Simulation summary

[r2SCAN+D3(BJ)] Hf2PtSe3Te3 (space group Cm), uniaxial strain ε = -1% along [010]: calculated lowest direct bandgap = 0.610 eV